| compound | case | theory | remark | log10(k/s⁻¹) from the adsorbed state at 250 °C |
|---|---|---|---|---|
| a-SiO2 with an OH site density of 4.1 sites/nm² | reaction Ru(tmm)(CO)3 → Ru(tmm)(CO)2* + CO (Ru(tmm)(CO)3 = tricarbonyl(trimethylenemethane)ruthenium) at a full inhibitor layer of butylphosphonic acid (bound by BuPO3H2 + OH* → PC4H10O3* + H2O; 3.4 per nm²), 1.45 nm² slab cell, gas phase at 10 Pa | transition-state theory on ωB97M-V//r2SCAN+rVV10 | not checked against measurements; from a constrained structure, not a true saddle; one patch of a glass that a learned potential made; the slab has a lower form; with estimated vibrations | -19.7 |